First-principles data

formula, space group, system, functional, remark, hole mass (harmonic mean over directions) [m_e]
SrGe2I6, C2/m, "+2% (001) biaxial strain, out-of-plane dimension fixed", mBEEF, doubtful, 1.046